* KGeAsCl2 (P-6m2), at 3 GPa: DFT (LDA) density of states within about 0.2 eV of the Fermi level 1.002 states/eV per atom
* TaWS4 (P-6m2), +0.5% biaxial strain in the (0001) plane: PBE+D3(BJ) density of states within about 0.2 eV of the Fermi level 0.390 states/eV per atom
* Ag3In2Sn (P4/mmm), +1.5% uniaxial strain along [100]: DFT-r2SCAN density of states within about 0.2 eV of the Fermi level 0.352 states/eV per atom, uniaxial stress, positive in tension 0.672 GPa
* Ru2Rh3Co3 (P3m1), +3% biaxial strain in the (0001) plane: DFT-r2SCAN density of states within about 0.2 eV of the Fermi level 1.013 states/eV per atom, spin polarisation near the Fermi level -29.00 %, largest spin moment on one atom 2.148 μB
* FeNiB (Fmmm), -1.5% biaxial strain in the (100) plane: DFT-PBEsol density of states within about 0.2 eV of the Fermi level 0.808 states/eV per atom, spin polarisation near the Fermi level -14.41 %, largest spin moment on one atom 1.605 μB, energy relative to the unstrained cell 6.064 meV/atom, mean in-plane stress, positive in tension -7.161 GPa
* Ba4BiSb (I4mm), -1% biaxial strain in the (001) plane: TPSS (remark: doubtful) density of states within about 0.2 eV of the Fermi level 0.639 states/eV per atom
* Cu2PbSnTe4 (I-4): DFT (LDA) density of states within about 0.2 eV of the Fermi level 0.478 states/eV per atom
* RuFe3Sn4 (R3): DFT (LDA) density of states within about 0.2 eV of the Fermi level 0.936 states/eV per atom, spin polarisation near the Fermi level -71.24 %, largest spin moment on one atom 1.421 μB